First-principles data

When gaseous LaCl3(C2H4) (name: trichloro(ethylene)lanthanum) is calculated with B2GP-PLYP-D3(BJ)//ωB97X-D3(BJ) (remark: not checked against measurements), the vertical ionization energy is 10.70 eV, the adiabatic ionization energy is 9.63 eV, the vertical electron affinity is 0.83 eV, the adiabatic electron affinity is 1.76 eV and the anion vertical detachment energy is 2.61 eV.

We ran r²SCAN+rVV10 on a gain peak (mostly the symmetric B-H stretch of BH2 bonded to Ge and Si) in the infrared difference spectrum (after less before, reacting groups only, field normal to the surface, 20 cm-1 line width) of the step B2H6(g) → BH3* + BH3(g) (at the two atoms of one dimer (bare Si and bare Ge)) on otherwise H-terminated Si(001)-2×1 (cell covering 2.4 square nanometres) (remark: the product may have lower forms) and found that its harmonic wavenumber is 2528 cm-1.

When the Langmuir–Hinshelwood step N₂H₄* + F* → NH₂NH* + HF* on the (110) surface of Mo precovered with 10.7 F per nm² (1.12 nm² of surface per periodic cell) is calculated with harmonic transition-state theory on RPBE//rev-vdW-DF2 (remark: an adsorbed state may be short-lived; the layer has a lower arrangement that the search missed; the layer rearranges into a higher form than its reference, and a lower one may exist), the log10 of the backward rate constant in s⁻¹ (300 °C, per site at unit coverages) is 5.5.

When an O atom (of a hydroxyl; neighbours In at 2.16 Å (which has 6 O), In at 2.17 Å (6 O), Zn at 2.25 Å (5 O); H at 0.981 Å; 0.98 Å from the defect) at interstitial H (charge -1; as a hydroxyl; nearest metals Zn at 2.2 Å, In at 2.5 Å, In at 2.7 Å, Ga at 3.3 Å and Ga at 3.3 Å) in amorphous phase of In-Ga-Zn-O with 3:1:2 cation stoichiometry is calculated with r²SCAN ΔSCF (remark: a learned potential made the glass; the structure isn't a minimum in HSE06; it may ionize in a larger cell; metals trap two of the electrons, and in HSE06 such forms are almost never as stable as charge +1; includes a lasting rearrangement of the glass; without the cell's charged background, about 0.2 eV higher per unit of positive charge), the core-level O 1s binding-energy shift (relative to its element's mean in the defect-free film) is 1.65 eV.

When the gas-phase fragmentation of the rearranged Mo(O)HCl⁺ cation to Mo(O)H⁺ and atomic chlorine is calculated with ωB97M-V//ωB97X-D3(BJ) (remark: not checked against measurements), the dissociation energy at 0 K is 4.06 eV.

We ran r²SCAN + Boltzmann transport with a constant mean free path on Be₂Hf [#191] (r²SCAN geometry) (remark: this method missed its lab check; the lattice has imaginary phonons at 295 K in one or more functionals) and found that its ordinary weak-field Hall coefficient at 295 K (negative if electron-like) (field along a) is 0.615 ×10⁻¹⁰ m³/C, its ordinary weak-field Hall coefficient at 295 K (negative if electron-like) (field along c) is 3.04 ×10⁻¹⁰ m³/C and its ordinary weak-field Hall coefficient at 295 K (negative if electron-like) (averaged over directions) is 1.43 ×10⁻¹⁰ m³/C.

When the aqueous reaction HF + H16Si10 (SMILES [SiH2]1[SiH]2[SiH2][SiH]3[SiH2][SiH]1[SiH2][SiH]([SiH2]2)[SiH2]3) → H15FSi10 (SMILES F[Si]12[SiH2][SiH]3[SiH2][SiH]([SiH2][SiH]([SiH2]3)[SiH2]1)[SiH2]2) + H2 (undissociated molecules at 1 mol/L in pure water, no explicit solvent) is calculated with DLPNO-CCSD(T)/CBS//B3LYP-D4 plus ωB97M-V/SMD solvation (remark: checked against only a few measurements; the continuum hydrates HF too weakly), the Gibbs energy of reaction at 25 °C is -64.7 kJ/mol.

When a Cl atom (in Cl4Mo; bonded to Mo, and to 2 Ru of the surface; one of 2 alike) of the adsorbed product of the step MoCl5 → MoCl4* + Cl* on adsorbate-free Ru (0001) facet (surface concentration Γ = 0.99 nm⁻²) is calculated with r²SCAN+rVV10 (remark: the product may have lower forms), the bond length Cl-Mo is 2.45 Å, the shortest bond length Cl-Ru (to the surface) is 2.59 Å, the longest bond length Cl-Ru (to the surface) is 2.63 Å and the height above the adsorbate-free surface's top heavy atom is 2.3 Å.

When the reaction [C2H3O2]* + Ru(tmm)(CO)3 → [C2H3O2]Ru(tmm)(CO)2* + CO (Ru(tmm)(CO)3 = tricarbonyl(trimethylenemethane)ruthenium) at a full inhibitor layer of acetic acid (bound by AcOH + OH* → C2H3O2* + H2O; 5.4 per nm²), less one molecule per cell, on amorphous Al2O3 with 7.2 OH per nm² (1.11 nm² cell) is calculated with r²SCAN+rVV10 (remark: not checked against measurements; an unconfirmed saddle; one patch of a glass that a learned potential made; the reference layer relaxed to a lower form; the slab has a lower form), the transition-state energy (relative to the separated reactants) is 1.36 eV and the activation barrier (from the adsorbed state) is 1.92 eV.

We ran r²SCAN on HSE06 geometries on the Oᵢ–N_C pair in 4H-SiC (4H polytype, charge 0, spin 1/2, on the quasi-cubic site of C, about Cs symmetry, nucleus: O with 1 C at 1.41 Å and 2 Si at 1.62 to 2.07 Å, part of the defect, 1.62 Å from the atom with the most spin) (remark: this charge is never the stable one) and found that its quadrupole coupling eQVzz/h of ¹⁷O is -8.76 MHz and its net spin on the atom (in its Voronoi cell) is 0.005 electrons.

We ran a collision-limit estimate on ωB97M-V//PBE0-D3(BJ) with Lindemann falloff on the gas-phase reaction CF3C(O)CCOH → OHCCCO + CF3 (remark: not checked against measurements) and found that its log10 of an upper bound on the rate constant in s⁻¹ (300 °C, in 100 Pa of N2) is -8.8.

We ran ωB97M-V//ωB97X-D3(BJ) on gaseous NiH(dmap) (name: (1-dimethylamino-2-propoxo)hydridonickel) (remark: the singlet is spin-contaminated, so the true gap may differ much) and found that its electronic energy of the singlet relative to the triplet is 0.35 eV.

When the La(SiH₃)Cl + Cl⁺ + 2e⁻ channel in the electron ionization of gas-phase La(SiH₃)Cl₂ is calculated with ωB97M-V//ωB97X-D3(BJ) (remark: not checked against measurements), the thermochemical threshold energy at 0 K is 18.37 eV.

We ran LAK on r²SCAN geometries on an O atom (bonded to 1 Ga and 2 Zn at 1.79 to 1.95 Å) in amorphous InGaZnO4 (cooled at 3 K/ps) (defect-free, quenched sample 4) (remark: such values missed their lab check; a learned potential made the glass) and found that its quadrupole coupling C_Q of ¹⁷O is 3.26 MHz.

When the reaction CHCHCHCHCH* + O* → CHCHCHCHC* + OH* on Rh(111) is calculated with harmonic transition-state theory on optB88-vdW//rev-vdW-DF2 (remark: the same calculation in rev-vdW-DF2 missed its lab check on barriers), the log10 of the forward rate constant in s⁻¹ (200 °C, per site at unit coverages) is 0.3, the log10 of the forward rate constant in s⁻¹ (300 °C, per site at unit coverages) is 2.6, the log10 of the forward rate constant in s⁻¹ (400 °C, per site at unit coverages) is 4.2 and the log10 of the backward rate constant in s⁻¹ (300 °C, per site at unit coverages) is 2.7.

When yttrium-doped Al₀.₈₃Sc₀.₁₇N, hexagonal BN-like polymorph with planarity enforced, 4.17% cation-site doping (cell and ions relaxed to zero stress, single Al₃₈Sc₈Y₂N₄₈ SQS cell) is calculated with HSE06 on r²SCAN+rVV10 geometries (remark: not checked against measurements), the highest filled level relative to the wurtzite phase's (aligned at the anions) is 1.33 eV and the lowest empty level relative to the wurtzite phase's (aligned at the anions) is -0.27 eV.

When O-doped wurtzite AlN with O on 6.25% of anion sites and charge-compensating vacancies on 2.08% of cation sites (Al₄₇N₄₅O₃ cell at its equilibrium lattice parameters) is calculated with DFT (PBEsol) (remark: the same calculation in r2SCAN+rVV10 missed its lab check), the electromechanical coupling kt² is 7.6 %.

We ran ωB97M-V/SMD//B3LYP-D4 on the aqueous cleavage of the Si-H bond of SiH(SiH3)2-H (a cluster model of silicon) by OH⁻ with N(CH3)4⁺ (3 additional explicit water molecules, 1 M preassociated etchant, associative pathway) (remark: this method missed its lab check; rough, as its top isn't a saddle) and found that its gas-phase electronic part of the Gibbs energy barrier at 25 °C is -15.8 kJ/mol, its continuum solvation part of the Gibbs energy barrier at 25 °C is 36.0 kJ/mol, its zero-point part of the Gibbs energy barrier at 25 °C is -3.3 kJ/mol, its thermal enthalpy part of the Gibbs energy barrier at 25 °C is 2.4 kJ/mol and its entropic (-TΔS) part of the Gibbs energy barrier at 25 °C is 43.9 kJ/mol.

When V_O near the a-SiO₂/a-InGaZnO₄ interface, model 2 (at a depth of 2.1 Å in amorphous InGaZnO₄ from interface 2, with 1 Ga, 2 In and 1 Zn nearest neighbors) is calculated with HISS (remark: one site in one model; one charge is only metastable; the glass itself may hold the carrier; not converged with the cell's size; a lower structure may be missing; the same calculation in HSE06 missed its lab check), the transition level above valence band of amorphous InGaZnO4 (+2/0) is 4.12 eV.

We ran DLPNO-CCSD(T)/CBS//B3LYP-D4 plus ωB97M-V/SMD solvation on the aqueous reaction with reactants Si(CH₃)(NH₂)₂(NHSiH₃) and HF and products SiF(CH₃)(NH₂)₂ and SiH₃(NH₂) (1 mol dm⁻³ in pure water, undissociated forms, no explicit solvent) (remark: checked against only a few measurements; the continuum hydrates HF too weakly) and found that its Gibbs energy of reaction at 25 °C is -84.4 kJ/mol.

We ran LAK on r²SCAN geometries on an In atom (neighbours O at 2.03, 2.09, 2.13 and 2.19 Å; nearest metal In at 3.05 Å; 2.3 Å from the defect) at an O vacancy (charge +1; the missing O was bonded to 2 In and 2 Zn; nearest metals Zn at 2.0 Å, In at 2.1 Å, In at 2.3 Å, Zn at 2.4 Å and In at 3.2 Å) in amorphous phase of In-Ga-Zn-O with 1:1:2 cation stoichiometry (remark: not checked against measurements; a learned potential made the glass; the isotropic part lacks core polarization; this form is never the stable one in HSE06) and found that its isotropic ¹¹⁵In hyperfine coupling is 390 MHz, its principal ¹¹⁵In hyperfine value (smallest in size) is 375 MHz, its principal ¹¹⁵In hyperfine value (middle in size) is 380 MHz and its principal ¹¹⁵In hyperfine value (largest in size) is 415 MHz.

We ran r²SCAN+rVV10 on the band of the rock of CH3 bonded to N (the lower in wavenumber of 2 such; 4 modes per cell) at the reacting site after the step O-H* + Hf(NEtMe)4 → O-Hf(NEtMe)3* + HNEtMe on amorphous SiO2 with 4.1 OH per nm² (1.5 nm² cell) (remark: not checked against measurements; one small patch, and a learned potential made the glass; the product may have lower forms) and found that its infrared intensity (per cell, field normal to the surface) is 30 km/mol.

When polar o-ZrO₂ with 3.12% of the cations replaced by Ca and 1.56% of the O sites left vacant as compensation (epitaxially strained to the (001) plane of the polar phase at -2% biaxial strain, in its own lowest-energy orientation, single Zr₃₁CaO₆₃ SQS) is calculated with r²SCAN+rVV10 (remark: not checked against measurements), the shortest edge of the pseudocubic cell is 4.963 Å, the middle edge of the pseudocubic cell is 5.167 Å and the longest edge of the pseudocubic cell is 5.296 Å.

When the removal of one surface atom as GeH2(g) on H-capped Si₀.₅Ge₀.₅(100)-(2×1) (one H per dimer atom) after uptake of 2.4 HF per nm² (simulation cell with a 1.23 nm² cross-section parallel to the surface) is calculated with r²SCAN+rVV10 (remark: not checked against measurements; a rebuilt layer, which a real surface needn't reach; an upper bound; one random arrangement of the alloy), the removal energy (at the easiest site found, with any ligands taken from the surface) is 3.21 eV.

We ran a mean-field microkinetic model on r²SCAN+rVV10//rev-vdW-DF2 (worse than guessing on published processes) on thermal ALD of IrAl on Al/Ir-terminated IrAl(110) from IrCp(CO)2, then AlH3(N(CH3)3) (doses: 10 Pa for 2 s then 100 Pa for 10 s, with 5 s purges) (remark: this model missed its lab check; the model has no sink for the precursor's carbon, so any that stays limits growth; no growth of IrAl, with solid C favoured; that may be false, as this functional puts deposition too far uphill) and found that its net Al growth per cycle (100 °C) is 0.00 atoms/nm² and its net Ir growth per cycle (100 °C) is 0.00 atoms/nm².

We ran rev-vdW-DF2 on OH on Ni-terminated δ-Ni₂Si(100), axes b < a < c and found that its shortest bond from adsorbate O to surface Si is 1.76 Å, its shortest bond from adsorbate O to surface Ni is 2.06 Å and its O-H bond length within the adsorbate is 0.98 Å.

We ran ωB97M-V//ωB97X-D3(BJ) on the CI₃ + H⁺ + 2e⁻ channel in the electron ionization of gas-phase CHI₃ and found that its thermochemical threshold energy at 0 K is 17.35 eV.

When B(CF₃)₂⁻(g) → B(CF₃)⁻(g) + CF₃(g) is calculated with ωB97M-V//ωB97X-D3(BJ) (remark: not checked against measurements; a ground state's spin is unsure), the dissociation energy at 0 K is 4.34 eV.

When a slab model of the tetragonal ZrO₂ (100) surface (P42/nmc, free-standing, 3 cation layers) (bare slab, Miller indices for a 3.6 × 3.6 × 5.2 Å cell) is calculated with r²SCAN+rVV10 (remark: not checked against measurements; the film left that phase as it relaxed, and what it became depends on the search), the spacing between cation layers 1 and 2 (counted from the face with the higher vacuum level) is 1.646 Å and the spacing between cation layers 2 and 3 (counted from the face with the higher vacuum level) is 1.670 Å.

We ran RPBE on rescaled r²SCAN geometries on a free-standing 1.33 nm thick (111) film of Ir [Fm-3m] (6 atomic layers) and found that its density of states at the Fermi level is 1.21 states/(eV atom).

When one N atom replacing one O atom in amorphous In-Zn oxide (In:Zn atomic ratio 1:5) (charge 0, with N bonded to Zn at 1.91 Å, Zn at 2.04 Å, Zn at 2.05 Å, In at 2.42 Å) is calculated with DFT (r2SCAN) (remark: a learned potential made the glass), the Bader charge of that N is -1.21 e.

When gaseous Si(NCO)2 (name: bis(isocyanato)silicon) is calculated with CCSD(T)//ωB97X-D3(BJ) (remark: not checked against measurements), the vertical ionization energy is 9.69 eV, the adiabatic ionization energy is 9.17 eV, the vertical electron affinity is 0.95 eV, the adiabatic electron affinity is 1.26 eV and the anion vertical detachment energy is 1.51 eV.